Computed values

Ca2ZnGa3 (space group Cm) by r2SCAN meta-GGA → formation energy from the elements -0.55 eV/atom
Co3Ru4 (space group R-3m) by r2SCAN meta-GGA → formation energy from the elements 0.19 eV/atom